| Compound | Space group | Method | Result |
|---|---|---|---|
| InGaS3 | Cmc21 | r2SCAN+D3(BJ) | electron band mass 0.24 m₀ |
| Hf2TlC | P63/mmc | HSE03 | density of states within about 0.4 eV of the Fermi energy 0.224 states/eV per atom |